When Al2CO (P-4m2) is calculated with DFT (r2SCAN) (remark: signs depend on the cell's orientation), the piezoelectric coefficient d15 is 1.2 pC/N and the piezoelectric coefficient d31 is 2.1 pC/N.

We ran DFT (r2SCAN) on orthorhombic La2O2(O2) (Amm2) (remark: signs depend on the cell's orientation) and found that its piezoelectric coefficient d15 is 8.6 pC/N, its piezoelectric coefficient d24 is 17.8 pC/N, its piezoelectric coefficient d31 is 1.7 pC/N, its piezoelectric coefficient d32 is 1.7 pC/N and its piezoelectric coefficient d33 is 2.3 pC/N.

We ran DFT (r2SCAN) on monoclinic Zn2Sn2AsP3 (C2) (remark: signs depend on the cell's orientation) and found that its piezoelectric coefficient d14 is 0.3 pC/N, its piezoelectric coefficient d16 is -0.7 pC/N, its piezoelectric coefficient d21 is -0.5 pC/N, its piezoelectric coefficient d22 is 0.1 pC/N, its piezoelectric coefficient d23 is 0.0 pC/N and its piezoelectric coefficient d25 is 0.8 pC/N.

When BaMnF4 (Cmc21) is calculated with PBEsol+U (remark: signs depend on the cell's orientation), the piezoelectric coefficient d15 is -0.1 pC/N, the piezoelectric coefficient d24 is 22.0 pC/N, the piezoelectric coefficient d31 is 4.8 pC/N, the piezoelectric coefficient d32 is 4.2 pC/N and the piezoelectric coefficient d33 is -13.5 pC/N.

We ran DFT (r2SCAN) on orthorhombic BaZnTe2O7 (Ama2) (remark: signs depend on the cell's orientation) and found that its piezoelectric coefficient d15 is -1.0 pC/N, its piezoelectric coefficient d24 is -3.6 pC/N, its piezoelectric coefficient d31 is -2.2 pC/N, its piezoelectric coefficient d32 is -0.2 pC/N and its piezoelectric coefficient d33 is 2.9 pC/N.

When half-Heusler TbNiSb is calculated with DFT (r2SCAN) (remark: signs depend on the cell's orientation), the piezoelectric coefficient d14 is 7.2 pC/N.

We ran DFT (r2SCAN) on rhombohedral K2Ca2(CO3)3 (R3) (remark: signs depend on the cell's orientation) and found that its piezoelectric coefficient d11 is -15.1 pC/N, its piezoelectric coefficient d14 is -5.2 pC/N, its piezoelectric coefficient d15 is 1.6 pC/N, its piezoelectric coefficient d22 is -3.8 pC/N, its piezoelectric coefficient d31 is 0.6 pC/N and its piezoelectric coefficient d33 is -1.7 pC/N.

When ZnGaON (Pmc21) is calculated with DFT (r2SCAN) (remark: signs depend on the cell's orientation), the piezoelectric coefficient d15 is 5.9 pC/N, the piezoelectric coefficient d24 is 5.9 pC/N, the piezoelectric coefficient d31 is 2.7 pC/N, the piezoelectric coefficient d32 is 2.4 pC/N and the piezoelectric coefficient d33 is -3.9 pC/N.